r2SCAN run on Pd3 Ti4 V1 in P4/mmm finished: V/N = 15 A^3/atom
SevenNet-l3i5 (machine-learned potential) run on Cu1 Gd1 Ge2 Mn1 in I-4m2 finished: V/N = 18 A^3/atom
HSE06 run on MgGa2GeN4 in I-42m, -1% uniaxial strain along [001] finished: V/N = 11 A^3/atom
r2SCAN run on S1 Sr3 Te2 in I4/mmm finished: V/N = 35 A^3/atom
r2SCAN run on Zr4MoAl3 in I4/mmm finished: V/N = 19 A^3/atom
HSE06 run on Ag8 Pt1 in I4/mmm finished: V/N = 17 A^3/atom
LDA run on As1 Ba1 Sb1 in Amm2, at 1.5 GPa finished: V/N = 29 A^3/atom
HSE06 run on IrRhZnSi in F-43m finished: V/N = 13 A^3/atom